Crystal	Case	Theory	Remark	Result
gaseous WI	name: tungsten monoiodide	ωB97M-V//ωB97X-D3(BJ)	not checked against measurements; includes a large, rough spin-orbit shift; probably a little low, as the bonds to iodine come out too short	vertical electron affinity (VEA) 1.71 eV
gaseous Pd(O2CH)	name: (formato)palladium	PBE0-D3(BJ)//ωB97X-D3(BJ)	not checked against measurements; lacks the spin-orbit correction	vertical electron affinity (VEA) 0.89 eV
gaseous TiI	name: titanium monoiodide	PBE0-D3(BJ)//ωB97X-D3(BJ)	not checked against measurements; probably a little low, as the bonds to iodine come out too short	vertical electron affinity (VEA) 1.02 eV; negative-ion vertical detachment energy 1.16 eV
gaseous W(CO)(N2)	name: carbonyl(dinitrogen)tungsten	PBE0-D3(BJ)//ωB97X-D3(BJ)	not checked against measurements; a ground state's spin is unsure; an electronic state is unsure; lacks the spin-orbit correction; not a one-electron transition, so may not be a spectrum's first strong band	vertical electron affinity (VEA) 1.14 eV
gaseous SbH2I	name: dihydridoiodoantimony	ωB97M-V//ωB97X-D3(BJ)	not checked against measurements; probably a little low, as the bonds to iodine come out too short	vertical electron affinity (VEA) 0.32 eV; negative-ion vertical detachment energy 2.09 eV
gaseous Co(tBu-dad)	name: (1,4-di-tert-butyl-1,4-diazabutadiene)cobalt	B2GP-PLYP-D3(BJ)//ωB97X-D3(BJ)	not checked against measurements; a ground state's spin is unsure; not a one-electron transition, so may not be a spectrum's first strong band	vertical electron affinity (VEA) 0.35 eV
gaseous Re(O)Me	name: methyloxorhenium	B2GP-PLYP-D3(BJ)//ωB97X-D3(BJ)	not checked against measurements; spin-contaminated	vertical electron affinity (VEA) 1.04 eV
gaseous SnFI3	name: fluorotriiodotin	ωB97M-V//ωB97X-D3(BJ)	not checked against measurements; probably a little low, as the bonds to iodine come out too short	vertical electron affinity (VEA) 1.63 eV; negative-ion vertical detachment energy 3.25 eV
gaseous Nb(SH)2	name: bis(sulfanyl)niobium	B2GP-PLYP-D3(BJ)//ωB97X-D3(BJ)	not checked against measurements; spin-contaminated	vertical electron affinity (VEA) 1.09 eV
gaseous IrHF	name: fluorohydridoiridium	PBE0-D3(BJ)//ωB97X-D3(BJ)	not checked against measurements; a ground state's spin is unsure; not a one-electron transition, so may not be a spectrum's first strong band	vertical electron affinity (VEA) 1.57 eV
gaseous CuI2	name: copper diiodide	B2GP-PLYP-D3(BJ)//ωB97X-D3(BJ)	not checked against measurements; the double hybrid and the other functionals disagree; probably a little low, as the bonds to iodine come out too short	vertical electron affinity (VEA) 5.01 eV
gaseous VOCl2	name: dichlorooxovanadium	CCSD(T)//ωB97X-D3(BJ)	not checked against measurements	vertical electron affinity (VEA) 2.35 eV; adiabatic electron affinity EA_ad 2.71 eV; negative-ion vertical detachment energy 3.04 eV